VTc(110)/BiGaO3(001) interface; r2SCAN+rVV10 with HSE06 band edges (remark: this method failed a lab check: a barrier's change between two metals on one substrate); n-type Schottky barrier height 0.772 eV; p-type Schottky barrier height 2.17 eV
Ag(110)/Y2Ti2O7(110) interface; r2SCAN+rVV10 with HSE06 band edges (remark: this method failed a lab check: a barrier's change between two metals on one substrate); n-type Schottky barrier height 0.885 eV; p-type Schottky barrier height 3.62 eV
Ti(10-10)–ML GaSe interface; r2SCAN+rVV10 with HSE06 band edges (remark: the sheet didn't stay whole; this method failed a lab check: a barrier's change between two contacts, against spectra); n-type Schottky barrier height 1.93 eV; p-type Schottky barrier height 1.06 eV
monolayer phosphorene on Nb(100); r2SCAN+rVV10 with HSE06 band edges (remark: the sheet didn't stay whole; this method failed a lab check: a barrier's change between two contacts, against spectra); n-type Schottky barrier height 0.866 eV; p-type Schottky barrier height 0.651 eV
Mo2C(010)/SrSb2O6(11-20) interface, lattice match 2; r2SCAN+rVV10 with HSE06 band edges (remark: this method failed a lab check: a barrier's change between two metals on one substrate); n-type Schottky barrier height 0.532 eV; p-type Schottky barrier height 4.32 eV
TaN(10-10) (P-6m2)/OsP2(101) interface; r2SCAN+rVV10 with HSE06 band edges (remark: this method failed a lab check: a barrier's change between two metals on one substrate); n-type Schottky barrier height -0.0647 eV; p-type Schottky barrier height 1.44 eV
P42/mnm MoO2(100) on P63/mmc MoS2(0001); r2SCAN+rVV10 with HSE06 band edges (remark: this method failed a lab check: a barrier's change between two metals on one substrate); n-type Schottky barrier height 1.26 eV; p-type Schottky barrier height 0.190 eV
NiSi(011)/LaAsTe(001) interface; r2SCAN+rVV10 with HSE06 band edges (remark: this method failed a lab check: a barrier's change between two metals on one substrate); n-type Schottky barrier height 0.0230 eV; p-type Schottky barrier height 0.432 eV